{"compound": "α-quartz silicon dioxide", "system": "F–P defect pair (F_O–P_Si), charge 0", "method": "r²SCAN", "remark": "such values missed their lab check", "initial-state O 1s core-level binding energy shift relative to the pristine crystal for an atom 1.5 Å from the defect center [eV]": 0.19, "initial-state O 1s BE shift vs. pristine bulk (one atom at 1.7 Å from the defect center, lower-valued of 2 distinct environments there) [eV]": 0.10, "initial-state O 1s core-level binding energy shift relative to the pristine crystal for an atom 1.7 Å from the defect center (higher value of 2 inequivalent site types at that distance) [eV]": 0.19, "initial-state Si 2p core-level binding energy shift relative to the pristine crystal for an atom 2.9 Å from the defect center [eV]": 0.10, "initial-state Si 2p core-level binding energy shift relative to the pristine crystal for an atom 3.1 Å from the defect center [eV]": 0.02, "initial-state Si 2p core-level binding energy shift relative to the pristine crystal for an atom 3.2 Å from the defect center [eV]": 0.03}
{"compound": "α-Al2O3", "space_group": "R-3c", "system": "C on Al's site next to Zn on Al's site, charge 0", "method": "r²SCAN", "remark": "such values missed their lab check", "initial-state O 1s core-level binding energy shift relative to the pristine crystal for an atom 2.8 Å from the defect center [eV]": -1.18, "initial-state O 1s core-level binding energy shift relative to the pristine crystal for an atom 2.9 Å from the defect center [eV]": 0.29, "initial-state O 1s core-level binding energy shift relative to the pristine crystal for an atom 3.1 Å from the defect center [eV]": -0.25, "initial-state O 1s core-level binding energy shift relative to pristine bulk for an atom 3.4 Å from the defect center (3rd highest value among 3 inequivalent site types at that distance) [eV]": -1.18, "initial-state O 1s core-level shift (ΔBE) from pristine bulk for one atom in the shell 3.4 Å from the defect center, ranked 2nd of the shell's 3 site classes by decreasing value [eV]": -0.46, "oxygen 1s initial-state core-level shift (CLS) in binding energy with respect to the pristine crystal, for the one atom with the highest value among 3 inequivalent types 3.4 Å from the center of the defect [eV]": 0.22}
{"compound": "m-hafnium dioxide", "system": "Si–N defect pair (Si_Hf–N_i), charge +1", "method": "r²SCAN", "remark": "such values missed their lab check", "initial-state O 1s core-level binding energy shift relative to the pristine crystal for an atom 1.8 Å from the defect center [eV]": 2.15, "initial-state O 1s core-level binding energy shift relative to the pristine crystal for an atom 1.9 Å from the defect center [eV]": 1.92, "initial-state O 1s core-level binding energy shift relative to the pristine crystal for an atom 2.0 Å from the defect center [eV]": 1.15, "ΔE_B(O 1s) relative to the perfect crystal (initial state, mean of 2 atoms 2.2 Å from the defect centre) [eV]": 1.13, "initial-state O 1s core-level binding energy shift relative to the pristine crystal for an atom 2.6 Å from the defect center [eV]": -0.35, "initial-state O 1s core-level binding energy shift relative to the pristine crystal for an atom 2.7 Å from the defect center [eV]": -0.65}
{"compound": "monoclinic zirconium oxide", "space_group": "No. 14", "system": "O–O defect pair (O_i–O_i), charge -2", "method": "r²SCAN", "remark": "such values missed their lab check", "initial-state O 1s BE shift vs. pristine bulk (one atom at 3.0 Å from the defect center, lower-valued of 2 distinct environments there) [eV]": -0.57, "initial-state O 1s core-level binding energy shift relative to the pristine crystal for an atom 3.0 Å from the defect center (higher value of 2 inequivalent site types at that distance) [eV]": -0.49, "initial-state O 1s core-level binding energy shift relative to the pristine crystal for an atom 3.1 Å from the defect center [eV]": -0.20, "initial-state O 1s core-level binding energy shift relative to the pristine crystal for an atom 3.4 Å from the defect center [eV]": -0.26, "initial-state O 1s core-level binding energy shift relative to the pristine crystal for an atom 3.5 Å from the defect center [eV]": -0.31}